We ran RPBE//rev-vdW-DF2 on the reaction Ru(dmpd)* → Ru* + dmpd* on Ru(10-15) (dmpd: 2,4-dimethylpentadienyl) (remark: an earlier saddle may be higher) and found that its activation barrier relative to the adsorbed reactant is 0.39 eV.
We ran rev-vdW-DF2 on HCOOH* dissociation to CHOH* + O* on O/Mo(110) with an initial coverage of 6.2 O atoms/nm² (1.12 nm² cell) (remark: this method missed its lab check on clean surfaces' barriers; the layer rearranges into a higher form than its reference, and a lower one may exist; the barrier may be too high, as the path starts above the reactants' lowest state) and found that its activation barrier relative to the adsorbed reactant is 0.36 eV.